First-principles data

At the SG4 level, YBi3O4Se2 [Amm2, No. 38] shows an average electron effective mass of 0.55 m0.
According to LDA, the (100) surface of Ge2STe [P21/m] (17.3 Å film) (remark: doubtful: it includes the strain energy of another functional's geometry) has a specific surface energy of 0.1 J/m2.
According to r2SCAN+D3(BJ), SnCdSe2 [R3m] (remark: doubtful: two programs disagree under rev-vdW-DF2) has an average volume per atom of 30 Å³/atom.
At the PBEsol0 level, Al substituting for Ga (site 2 of 5) in Ga5As4Sb [Cm, No. 8] (substituted fraction x = 1/15) shows a computed widest gap in the density of states around EF of 1.119 eV and a computed gap between the highest occupied and lowest unoccupied levels of 1.119 eV.
At the PET-OMat-S (machine-learned potential) level, a (010)-oriented surface of VMoAs4 [Cm, No. 8] (8.2-Å-thick slab) shows a specific surface energy of 1.3 J/m2.
According to HSE, Ba4Sr4CuAg3Sb4 [P-43m, No. 215] has a computed energy gap of 0.4 eV.
At the HSE03+SOC level, the (100) surface of NiBi [Cmcm] (9.2 Å film) (remark: doubtful) shows a density of states within about 0.2 eV of the Fermi energy of 0.434 states/eV per atom.
According to HSE06+D3(BJ), Ti3S4Te2 [C2/m] has an average volume per atom of 21 Å³/atom.